DFT results

Compound & Space group & Theory & Maximum phonon frequency [cm^-1] & Highest long-wavelength LO phonon frequency ω_LO [cm^-1] & Phonon band centre [cm^-1] & Debye temperature θ_D from the average phonon frequency [K] & Maximum phonon gap [cm^-1] & Zero-point energy (ZPE) [meV atom⁻¹] \\
\hline
Ca₃N₇P₃ & #13 & r2SCAN meta-GGA & 1215 & 1215 & 496 & 952 & 107 & 92.3 \\